compound, system, functional, remark, result
amorphous phase of In-Ga-Zn-O with 2:2:1 cation stoichiometry, "Zn atom (bonded to 4 O; to 5 O without the defect; 2.71 Å from the defect) at interstitial H (charge -1; as a hydroxyl; nearest metals Ga at 2.4 Å, In at 2.4 Å, Zn at 2.5 Å, Zn at 2.7 Å and In at 3.1 Å)", r²SCAN, "such values missed their lab check; a learned potential made the glass; metals trap two of the electrons, and in HSE06 such forms are almost never as stable as charge +1; includes a lasting rearrangement of the glass", C_Q(⁶⁷Zn) 17.0 MHz; electric field gradient asymmetry parameter 0.83
amorphous phase of In-Ga-Zn-O with 5:1:6 cation stoichiometry, "In atom (neighbours O at 2.08, 2.09, 2.18, 2.21 and 2.46 Å; nearest metal Zn at 2.99 Å; 2.4 Å from the defect) at an O vacancy (charge +1; the missing O was bonded to 4 In; nearest metals In at 1.7 Å, In at 2.2 Å, In at 2.3 Å, In at 2.4 Å and Zn at 3.7 Å)", HSE06 on r2SCAN geometries, not checked against measurements; a learned potential made the glass; it may ionize in a larger cell; this method's Ga and In couplings were 30 to 70% too small in two measured radicals; the isotropic part lacks core polarization; this form is never the stable one in HSE06, isotropic hyperfine constant A_iso of ¹¹⁵In 538 MHz; principal value of A(¹¹⁵In) with the smallest magnitude 530 MHz; intermediate-magnitude principal value of the ¹¹⁵In hyperfine tensor 532 MHz; ¹¹⁵In hyperfine coupling tensor principal component (largest in magnitude) 553 MHz
amorphous HfO2 with 6.7 F per nm², "reaction Hf(HCOO)* + 3 F* → Hf vacancy + HfF3(HCOO)(g) at a top Hf atom (originally bonded to 5 F and 1 O), 1.19 nm² cell", RPBE//r2SCAN+rVV10, "not checked against measurements; one patch of a glass that a learned potential made; the surface is metastable, as it has a lower form", E_des of the etch product 1.71 eV
the reaction CH3CH2C(O)CCHCHC* → CH3CH2CO* + CCHCHC* on Co(0001), -, rev-vdW-DF2, this method missed its lab check, energy barrier for the surface reaction from the adsorbed initial state 0.52 eV
amorphous SiO2 with 4.1 OH per nm², "triethylaluminium adsorbed on a full inhibitor layer of (dimethylamino)trimethylsilane (bound by SiMe3(NMe2) + H* → SiC3H9* + C2H7N; 2.8 per nm²), less one molecule per cell,, 1.45 nm² cell", rev-vdW-DF2//r2SCAN+rVV10, not checked against measurements; one patch of a glass that a learned potential made; the slab has a lower form, "molecular E_ads, negative for exothermic adsorption -0.89 eV"
α-aluminum(III) oxide, "Sb atom occupying an Al lattice site, net spin 0 μB at charge +2 and 1 μB at charge +1", DD-r2SCAN, one charge is never the lowest (negative U), (2+/+) CTL above the VBM 5.58 eV; (2+/+) CTL below the CBM 4.57 eV
H_i in a-In-Ga-Zn-O (In:Ga:Zn = 1:1:4), "mean over sites, Fermi level at the conduction band minimum, against ½H2", r²SCAN, a learned potential made the glass; not checked against measurements, "E_form, charge state +1 -0.84 eV; formation energy E_f of the -1 charge state (-1 state restricted to the hydride) 1.13 eV"
amorphous gallium-zinc oxide (1:5 Ga:Zn), "Zn atom (neighbours O at 1.96 and 1.96 Å; H at 1.62 and 1.72 Å; nearest metal Zn at 2.75 Å; 1.62 Å from the defect) at an O vacancy holding two H (charge 0; as two H on metals; the missing O was bonded to 4 Zn; nearest metals Zn at 1.7 Å, Zn at 1.8 Å, Zn at 2.8 Å, Zn at 2.9 Å and Zn at 3.7 Å)", HSE06 ΔSCF on r2SCAN geometries, not checked against measurements; a learned potential made the glass, ΔBE(Zn 2p) relative to the Zn mean in the defect-free film 0.57 eV